Computed values

crystal & space group & system & theory & vacuum work function [eV] \\
\hline
CeRuSi3 & I4mm & (100) surface, 8.3 Å film & r2SCAN & 4.12 \\